Formula; Case; Theory; Remark; Result
underdense amorphous InGaZnO₄ of density 5.24 g/cm³; "In atom (bonded to 4 O; 3.14 Å from the defect) at an O vacancy holding one H (charge -1; as H on metal; the missing O was bonded to 2 Ga and 1 Zn; nearest metals Ga at 1.4 Å, Ga at 1.4 Å, Zn at 1.9 Å, Ga at 3.8 Å and In at 3.8 Å)"; r2SCAN meta-GGA; "such values missed their lab check, which had only other elements; a learned potential made the glass; metals trap two of the electrons, and in HSE06 such forms are almost never as stable as charge +1"; "¹¹⁵In NQCC (C_Q) 227 MHz; η_Q 0.50"
amorphous multicomponent oxide with In, Ga and Zn cations in a mole ratio of 3:1:2; In atom (bonded to 5 O at 2.04 to 2.25 Å), defect-free quenched configuration #4; HSE06 on r2SCAN geometries; "such values missed their lab check, which had only other elements; a learned potential made the glass"; ¹¹⁵In NQCC (C_Q) 209 MHz
In-Ga-O in the amorphous phase (In:Ga at. ratio 3:1); "In atom (bonded to 5 O and 1 H; to 6 O without the defect; 2.01 Å from the defect) at an O vacancy holding one H (charge +1; as H on metal; the missing O was bonded to 1 In and 2 Ga; nearest metals Ga at 1.7 Å, In at 2.2 Å, Ga at 2.4 Å, Ga at 2.7 Å and Ga at 3.5 Å)"; LAK on r2SCAN geometries; "such values missed their lab check, which had only other elements; a learned potential made the glass"; ¹¹⁵In NQCC (C_Q) 134 MHz
In-Zn-O in the amorphous phase (In:Zn at. ratio 2:1); "In atom (bonded to 7 O; to 6 O without the defect; 3.69 Å from the defect) at interstitial H (charge -1; as H on metal; nearest metals In at 1.9 Å, In at 1.9 Å, In at 3.0 Å, In at 3.1 Å and In at 3.4 Å)"; r2SCAN meta-GGA; "such values missed their lab check, which had only other elements; a learned potential made the glass; the structure isn't a minimum in HSE06; usually not the lowest form at this charge"; "¹¹⁵In NQCC (C_Q) -200 MHz; η_Q 0.45"
In-Zn-O in the amorphous phase (In:Zn at. ratio 1:1); "In atom (bonded to 6 O; 2.73 Å from the defect) at an O vacancy holding one H (charge -1; as H on metal; the missing O was bonded to 2 In and 1 Zn; nearest metals In at 1.6 Å, In at 1.8 Å, Zn at 2.3 Å, In at 3.2 Å and In at 3.3 Å)"; HSE06 on r2SCAN geometries; "such values missed their lab check, which had only other elements; a learned potential made the glass; the structure isn't a minimum in HSE06; it may ionize in a larger cell; metals trap two of the electrons, and in HSE06 such forms are almost never as stable as charge +1"; ¹¹⁵In NQCC (C_Q) 107 MHz
amorphous multicomponent oxide with In, Ga and Zn cations in a mole ratio of 2:1:1; "In atom (bonded to 6 O; 3.95 Å from the defect) at an O vacancy holding one H (charge -1; as H on metal; the missing O was bonded to 2 In and 1 Ga; nearest metals Ga at 1.5 Å, In at 1.7 Å, In at 2.3 Å, Ga at 3.8 Å and In at 3.9 Å)"; HSE06 on r2SCAN geometries; "such values missed their lab check, which had only other elements; a learned potential made the glass; metals trap two of the electrons, and in HSE06 such forms are almost never as stable as charge +1"; ¹¹⁵In NQCC (C_Q) 113 MHz
amorphous In-Ga-Zn oxide (In:Ga:Zn = 4:2:3); "In atom (bonded to 5 O; 2.64 Å from the defect) at interstitial H (charge -1; as a hydroxyl; nearest metals Zn at 2.6 Å, In at 2.6 Å, In at 2.7 Å, Ga at 2.8 Å and Ga at 3.1 Å)"; r2SCAN meta-GGA; "such values missed their lab check, which had only other elements; a learned potential made the glass; it may ionize in a larger cell; metals trap two of the electrons, and in HSE06 such forms are almost never as stable as charge +1"; "¹¹⁵In NQCC (C_Q) 195 MHz; η_Q 0.72"
amorphous multicomponent oxide with In, Ga and Zn cations in a mole ratio of 10:1:1; "In atom (with a share of the trapped electrons; neighbours O at 2.12, 2.16, 2.16 and 2.16 Å; nearest metal Ga at 2.81 Å; 5.45 Å from the defect) at interstitial H (charge -1; as a hydroxyl; nearest metals In at 2.6 Å, Ga at 2.7 Å, In at 2.7 Å, In at 2.7 Å and In at 2.8 Å)"; r2SCAN meta-GGA; "such values missed their lab check, which had only other elements; a learned potential made the glass; it may ionize in a larger cell; metals trap two of the electrons, and in HSE06 such forms are almost never as stable as charge +1"; "¹¹⁵In NQCC (C_Q) -141 MHz; η_Q 0.50"
amorphous multicomponent oxide with In, Ga and Zn cations in a mole ratio of 2:1:2; "In atom (bonded to 5 O; 2.99 Å from the defect) at interstitial H (charge -1; as H on metal; nearest metals Ga at 1.7 Å, In at 1.9 Å, In at 3.0 Å, Ga at 3.0 Å and In at 3.2 Å)"; HSE06 on r2SCAN geometries; "such values missed their lab check, which had only other elements; a learned potential made the glass; usually not the lowest form at this charge"; ¹¹⁵In NQCC (C_Q) 174 MHz
amorphous In-Ga-Zn oxide (In:Ga:Zn = 2:1:3); "In atom (bonded to 6 O; to 5 O without the defect; 3.81 Å from the defect) at an O vacancy holding one H (charge -1; as H on metal; the missing O was bonded to 1 In, 2 Ga and 1 Zn; nearest metals Ga at 1.3 Å, In at 1.7 Å, Zn at 2.7 Å, Ga at 3.1 Å and Zn at 3.3 Å)"; HSE06 on r2SCAN geometries; "such values missed their lab check, which had only other elements; a learned potential made the glass; metals trap two of the electrons, and in HSE06 such forms are almost never as stable as charge +1"; ¹¹⁵In NQCC (C_Q) 180 MHz
amorphous multicomponent oxide with In, Ga and Zn cations in a mole ratio of 4:1:1; "In atom (bonded to 5 O; 3.59 Å from the defect) at an O vacancy holding two H (charge +2; as one H on metal and a hydroxyl; the missing O was bonded to 4 In; nearest metals In at 2.1 Å, In at 2.2 Å, In at 2.3 Å, In at 2.7 Å and In at 3.6 Å)"; HSE06 on r2SCAN geometries; "such values missed their lab check, which had only other elements; a learned potential made the glass; includes a lasting rearrangement of the glass"; ¹¹⁵In NQCC (C_Q) 213 MHz
amorphous In₂O₃; In atom (bonded to 6 O at 2.11 to 2.31 Å) (the highest in coupling of 3 such), defect-free quenched configuration #3; r2SCAN meta-GGA; "such values missed their lab check, which had only other elements; a learned potential made the glass"; "¹¹⁵In NQCC (C_Q) 203 MHz; η_Q 0.33"
amorphous multicomponent oxide with In, Ga and Zn cations in a mole ratio of 5:1:6; "In atom (bonded to 6 O; 4.00 Å from the defect) at an O vacancy holding one H (charge +1; as H on metal; the missing O was bonded to 2 In and 2 Zn; nearest metals Zn at 2.0 Å, In at 2.3 Å, Zn at 2.4 Å, In at 2.5 Å and Zn at 2.9 Å)"; HSE06 on r2SCAN geometries; "such values missed their lab check, which had only other elements; a learned potential made the glass"; ¹¹⁵In NQCC (C_Q) -159 MHz
amorphous multicomponent oxide with In, Ga and Zn cations in a mole ratio of 2:2:1; In atom (bonded to 5 O at 2.05 to 2.43 Å), defect-free quenched configuration #7; LAK on r2SCAN geometries; "such values missed their lab check, which had only other elements; a learned potential made the glass"; ¹¹⁵In NQCC (C_Q) 255 MHz
In-Ga-O in the amorphous phase (In:Ga at. ratio 1:1); In atom (bonded to 6 O at 2.11 to 2.25 Å), defect-free quenched configuration #1; r2SCAN meta-GGA; "such values missed their lab check, which had only other elements; a learned potential made the glass"; "¹¹⁵In NQCC (C_Q) -142 MHz; η_Q 0.86"
amorphous multicomponent oxide with In, Ga and Zn cations in a mole ratio of 3:1:1; "In atom (bonded to 6 O; to 5 O without the defect; 3.31 Å from the defect) at an O vacancy (charge +2; the missing O was bonded to 3 In and 1 Ga; nearest metals Ga at 2.1 Å, In at 2.5 Å, In at 2.5 Å, In at 2.7 Å and In at 3.3 Å)"; HSE06 on r2SCAN geometries; "such values missed their lab check, which had only other elements; a learned potential made the glass"; ¹¹⁵In NQCC (C_Q) 273 MHz